DFT results

r2SCAN+rVV10 gives a single Ti atom adsorbed on monolayer MoSe₂ a minimum adatom–Se distance at the TS of the lowest-barrier hop of 2.52 Å, a vertical distance above the clean surface's outermost atom at the saddle of the minimum-barrier hop of 1.85 Å, a net atomic charge from Bader analysis at the saddle of the easiest hop of 0.81 e and an abs(ms) of the adatom from Hirshfeld partitioning, saddle point of the lowest-barrier hop of 2.69 μB. r2SCAN+rVV10 predicts that the Ni adatom on single-layer 1T-HfSe₂ has an adatom–Se bond length (shortest) at the most stable site of 2.28 Å, a height h at the preferred adsorption site, above the top atom of the clean surface of 0.18 Å, a Bader partial charge at the energetically preferred site of 0.02 e and a Hirshfeld spin moment (absolute value) of the adsorbed atom at its global-minimum adsorption site of 0.00 μB.